orthorhombic MgB12C2, hydrogen interstitial by r2SCAN with HSE06 band edges => (+1/0) donor level above the valence band 1.56 eV, (+1/0) donor level below the conduction band 1.38 eV, (0/-1) acceptor level above the valence band 2.67 eV, (0/-1) acceptor level below the conduction band 0.27 eV